Simulation summary

shandite Ni3Sn2S2, DFT-r2SCAN optimised crystal structure by DFT-PBEsol -> ρλ along the a axis at constant λ 17.7 ×10⁻¹⁶ Ω m², (ρ₀λ)_c, constant mean free path 32.5 ×10⁻¹⁶ Ω m², ρλ product (constant mean free path, from the direction-averaged conductivity) 20.9 ×10⁻¹⁶ Ω m²
Si vacancy with added 4 H near the interface of SiO2 on Si(001) (model 3), d_int = 3.4 Å (in Si, from interface #1) by DFT (r2SCAN) (remark: one site in one model; a nearby site is lower; a lower state of another sort isn't counted; includes a wider rearrangement of the stack; not checked against measurements) -> energy released on binding 4 free H atoms at constant charge 0 12.09 eV, binding energy (positive if bound) relative to 4 free H atoms (Fermi level at the VBM of Si) 12.09 eV, binding energy (positive if bound) relative to 4 free H atoms (Fermi level at mid-gap of Si) 12.09 eV
Al (aluminum) (Fm-3m, cubic), Al_i center, (Al-Al)_Al dumbbell interstitial, ~⟨100⟩ orientation by RPBE (remark: not checked against measurements) -> defect formation energy, ΔE_f 2.66 eV
InGaZnO4 in a low-density amorphous state at 4.75 g/cm³, O atom (bonded to 2 In and 1 Ga; 3.15 Å from the defect) at interstitial H (charge -1; as H on metal; nearest metals In at 1.7 Å, Zn at 2.8 Å, Ga at 3.6 Å and Ga at 3.8 Å) by HSE06 on r2SCAN geometries (remark: such values missed their lab check; a learned potential made the glass; usually not the lowest form at this charge) -> ¹⁷O quadrupole coupling constant (C_Q) 5.69 MHz
GaAs (gallium arsenide), Zr_Ga center, charge +1, atom: As with 4 Ga at 2.45 to 2.46 Å, 4.7 Å from the defect by DFT (r2SCAN) -> ground-state Bader charge of As -0.66 e, change in As Bader charge relative to the perfect crystal 0.01 e
Sc vacancy on the Al/Sc-terminated (211) surface of L1_2 Al3Sc, non-reconstructed surface, lowest-γ termination by RPBE (remark: the same calculation in r2SCAN missed its lab check on pure metals' adatoms) -> migration energy barrier in the [01-1] direction 1.93 eV, E_a of diffusion ∥ [01-1], formation energy included, stoichiometric crystal at 300 °C 2.48 eV, migration barrier along [01-1] relative to the lowest metastable state on the path 1.22 eV
NH2⁻ + SiH2(NH2) fragmentation channel in DEA to gaseous SiH2(NH2)2 by ωB97M-V//ωB97X-D3(BJ) (remark: not checked against measurements) -> minimum energy thermochemically required for the reaction at 0 K 3.93 eV
freestanding (110)-oriented tetragonal Hf0.5Zr0.5O2 (P42/nmc) thin film with a thickness of 4 cation layers, indexing cell 3.6 × 3.6 × 5.2 Å, alternate-plane Hf/Zr order, substitution per face: 2 × (2 F for one O) per 26 Å² by HSE06 on r2SCAN+rVV10 geometries (remark: not checked against measurements; the film left that phase as it relaxed, and what it became depends on the search; the k-mesh can miss a band edge) -> energy from the valence band maximum to the vacuum level (average of both surfaces) 8.54 eV, χ (mean of both faces) 2.95 eV, calculated electronic band gap (counting any surface states) 5.59 eV
monoclinic P21/c phase of Hf0.25Zr0.75O2 with 4.69% uncompensated vacancies on the O sublattice, stress-free, Zr24Hf8O61 SQS supercell, one configuration by HSE06 on r2SCAN+rVV10 geometries (remark: not checked against measurements) -> highest occupied state relative to that of the ferroelectric Pca2_1 phase (anion alignment) 0.51 eV, conduction band minimum relative to that of the polar Pca21 phase (aligned at the anions) -0.12 eV
TaPtTe5 (Cmcm), r2SCAN structure, axes a < b < c by LAK (remark: without dispersion, so weakly bound layers or chains may lie too far apart) -> ballistic conductance per unit area across the (111) plane 0.245 ×10¹⁵ S/m²
hydrogen-occupied oxygen vacancy (one H) in amorphous Ga2O3, site-averaged value by hybrid DFT (HSE06) (remark: a learned potential made the glass; not checked against measurements; the RPA puts such levels lower in energy) -> E_CBM - E(-1/+1) -0.06 eV, position of the +1/-1 charge-state transition below the conduction band bottom, once each charge state has taken any downhill hop -0.12 eV
gaseous Fe(OAc)2⁺, sextet, cation of: bis(acetato)iron by ωB97X-D3(BJ) -> Fe–O distance (center to ligand) 1.933 angstrom, minimum bond angle θ(O–Fe–O) 68 deg, largest angle subtended at Fe by two O atoms 133 deg
unsupported orthorhombic SnO2(001) film (α-PbO2 type, Pbcn, 5 cation layers), hkl relative to a 4.7 Å × 5.7 Å × 5.2 Å cell, unpassivated by r2SCAN+rVV10 (remark: not checked against measurements) -> average Bader charge on the cations of cation plane 1, counting inwards from the surface (mean of the two sides) 2.47 e, average Bader charge on the cations of cation plane 2, counting inwards from the surface (mean of the two sides) 2.59 e, average Bader charge on the cations of cation plane 3, counting inwards from the surface (mean of the two sides) 2.59 e
tBuNH2 adsorbed on bare W(110), coverage 0.88 per nm², intact by rev-vdW-DF2 (remark: the same calculation in r2SCAN+rVV10 missed its lab check) -> E_ads (negative for stable adsorption) -1.41 eV
Ni3Sn-type La3Al, DFT-r2SCAN optimised crystal structure by LAK -> average carrier speed at the Fermi level 3.86 ×10⁵ m/s
amorphous In-Ga-Zn-O (In:Ga:Zn = 1:2:1), In atom (bonded to 6 O; 3.46 Å from the defect) at interstitial H (charge -1; as a hydroxyl; nearest metals Zn at 2.5 Å, Zn at 2.5 Å, Zn at 2.5 Å, Ga at 3.2 Å and Ga at 3.2 Å) by DFT (r2SCAN) (remark: not checked against measurements; a learned potential made the glass; metals trap two of the electrons, and in HSE06 such forms are almost never as stable as charge +1; includes a lasting rearrangement of the glass; without the cell's charged background, about 0.2 eV higher per unit of positive charge; with the core hole its sign may differ) -> In 1s XPS binding energy shift (initial-state approximation) referenced to the mean of all In sites in the defect-free film -0.25 eV, ΔE_B(In 1s, initial state) with respect to the same site in the defect-free cell -0.13 eV
pristine (010) facet of Pnma NiSi (smallest lattice constant b), In atom (in CH3In; bonded to C, and to 2 Ni and 2 Si of the surface) of reacted InMe3 (split into CH3In (on Ni and Si) and 2 × CH3 (on Si)), at a coverage of 0.89/nm² by r2SCAN+rVV10 (remark: the thin slab distorts; the surface is metastable, as it has a lower form; other products may be lower) -> internuclear distance of the indium-carbon bond 2.16 angstrom, closest In–Ni contact distance to the surface 2.62 angstrom, maximum In–Ni bond distance to the substrate 2.77 angstrom, closest In–Si contact distance to the surface 2.70 angstrom, maximum In–Si bond distance to the substrate 2.80 angstrom, z coordinate relative to the highest non-hydrogen atom of the slab without adsorbate 1.8 angstrom
the reaction (EtCp)* + O* → cyclo[C(CH2CH2)CHCHCHCH]* + OH* on Mo(110) by r2SCAN+rVV10//rev-vdW-DF2 (remark: the same calculation in rev-vdW-DF2 missed its lab check) -> activation energy relative to the separately adsorbed reactants 1.36 eV
amorphous Si3N4 with 4.3 NH2 and 4.3 NH per nm², reaction [C2H3O2]* + Ru(dmpd)2 → dmpd* + [C2H3O2]Ru(dmpd) (Ru(dmpd)2 = bis(2,4-dimethylpentadienyl)ruthenium) at a full inhibitor layer of acetic acid (bound by AcOH + NH2* → C2H3O2* + NH3; 4.3 per nm²), less one molecule per cell,, 1.16 nm² cell by optB88-vdW//r2SCAN+rVV10 (remark: not checked against measurements; from a constrained structure, not a true saddle; its edge-sharing tetrahedra may be unusually reactive; one patch of a glass that a learned potential made; the slab has a lower form) -> transition-state energy relative to the separated reactants 3.40 eV, activation barrier from the adsorbed state 4.48 eV
Bi on Mo's site in free-standing monolayer 2H-MoS2 by rev-vdW-DF2 (remark: a lower bound, as the guest's own compounds aren't counted; not checked against measurements) -> Mo-rich formation energy for charge state q = 0, with bismuth supplied from solid Bi 6.24 eV, S-rich formation energy for charge state q = 0, with bismuth supplied from solid Bi 3.56 eV
reaction Cu(hfac)2* → Cu(hfac)* + hfac* on Al-terminated θ-CuAl2(001) precovered with 15.9 Al per nm², 1.83 nm² cell, hfac: hexafluoroacetylacetonate by r2SCAN+rVV10//rev-vdW-DF2 (remark: the same calculation in rev-vdW-DF2 missed its lab check on clean surfaces' barriers) -> transition-state level on the energy profile, with the gas-phase reactant as zero -4.60 eV
amorphous HfO2 surface bearing 6.7 OH groups per nm², reaction O-H* + HfCp2Me2 → O-Hf(C5H5)2Me* + CH4 (HfCp2Me2 = bis(cyclopentadienyl)dimethylhafnium) at a full inhibitor layer of (dimethylamino)trimethylsilane (bound by SiMe3(NMe2) + H* → SiC3H9* + C2H7N; 2.5 per nm²), in-plane cell area 1.19 nm² by r2SCAN+rVV10 (remark: not checked against measurements; one patch of a glass that a learned potential made) -> transition-state energy relative to the separated reactants 1.41 eV, activation barrier from the adsorbed state 2.17 eV, ΔE_TS = E_TS(with inhibitor) − E_TS(without inhibitor), best site on each surface 1.84 eV, E(adsorbed products) − E(separated reactants) -0.75 eV, overall reaction energy, separated reactants to separated products -0.59 eV
single adsorbed molybdenum atom on (110)-oriented copper strained 3% in biaxial tension by RPBE (remark: the same calculation in r2SCAN+rVV10 missed its lab check on metal adatoms; the adatom is metastable, as it's lower once it enters or rearranges the surface) -> adatom binding energy relative to the free atom (negative = bound) -2.648 eV
a-SiO2 (4.1 F/nm²), C atom (in C3H6O; bonded to O and 2 C, and to O of the surface) of reacted acetone (inserted into a surface Si-O bond), at a coverage of 0.69/nm² by r2SCAN on r2SCAN+rVV10 geometries (remark: one small patch, and a learned potential made the glass; the surface is metastable, as it has a lower form; other products may be lower) -> ground-state Bader charge of C 1.06 e, q_Bader(C) with the core hole (hole charge included) -0.02 e, screening electrons gained by the adsorbate with the core hole (Bader count, which overstates charge transfer) 0.61